Compound  Case  Theory  Remark  Ionisation energy [eV]
gallium monoselenide  atomically thin sheet, constrained to the GaTe lattice  PBE+D3(BJ)  -  5.60
MnSb₂F₁₂  atomically thin sheet, in-plane uniaxial ε = +0.75%, ⊥ shortest lattice translation  r2SCAN  -  8.54
indium(II) telluride  atomically thin sheet, +1% in-plane biaxial strain  PBE  -  5.38
HfSnS₄  atomically thin sheet, constrained to the HfSnSe₄ lattice  HSE06  -  7.38
GeSc₂SeTe₃  atomically thin sheet  rSCAN  doubtful  5.34
magnesium diiodide  atomically thin sheet, in-plane uniaxial ε = +1.6%, ⊥ shortest lattice translation  MS2  -  6.74
Hf₂SnS₃Se₃  atomically thin sheet  PBEsol  doubtful  6.26
CuAlI₄  atomically thin sheet, +1% in-plane biaxial strain  PW91  -  4.90
Y2Sb4Te9  sheet  r2SCAN  -  5.41
MoO3  sheet  r2SCAN+rVV10  -  8.90
Sb2S3  sheet  PBE+SOC  -  5.90
moly disulfide  atomically thin sheet, constrained to the MoSe₂ lattice  PBE  -  5.70
germanium(II) sulfide  atomically thin sheet  HSE06@PBE  -  4.64
SnSe2  sheet, on the lattice of ZrSe2  PBE0@PBE  -  6.63
PtPdS₄  atomically thin sheet  r2SCAN  -  6.58
ordered GeS₀.₅Se₀.₅  atomically thin sheet, +4.8% in-plane biaxial strain  PBE  -  5.26
bismuth thiobromide  atomically thin sheet  PBEsol  doubtful: the k-points may have missed a band edge, or a crossing of bands  6.69
GeBi₂STe₃  atomically thin sheet  HSE06  doubtful  4.67
ordered ZrNCl₀.₇₅Br₀.₂₅  atomically thin sheet  PBEsol  doubtful  6.50
ordered W₀.₂₅Mo₀.₇₅S₀.₂₅Se₁.₇₅  atomically thin sheet, +1% in-plane biaxial strain  LAK  doubtful  5.69
ordered MoS₀.₅Se₁.₅  atomically thin sheet, uniaxial strain ε_xx = -1.5%, x ∥ shortest lattice vector  PBEsol  doubtful  5.30
GeSn3O4  sheet  BLYP+SOC  doubtful  5.01
Hf3S5Te  sheet  r2SCAN  -  6.16
BiGaTe3  sheet  HSE03  doubtful  5.33
PbSnO₂  atomically thin sheet  r2SCAN  doubtful  6.06
CaSnO2  sheet  HSE06@PBE  -  4.47
MoTe2  sheet  PBE  -  4.84
Ge₂PBr  atomically thin sheet  HSE06@PBE  -  5.77
WSSe  atomically thin sheet  PBEsol  doubtful  5.11
ordered Mo₀.₇₅W₀.₂₅S₂  atomically thin sheet, +0.8% in-plane biaxial strain  HSE06@PBE  -  6.04
ordered Mo₀.₇₅W₀.₂₅SSe  atomically thin sheet  LDA  doubtful  5.49
ordered In₀.₅Ga₀.₅Se  atomically thin sheet, uniaxial strain ε_xx = +3.2%, x ∥ shortest lattice vector  PBE  doubtful  5.80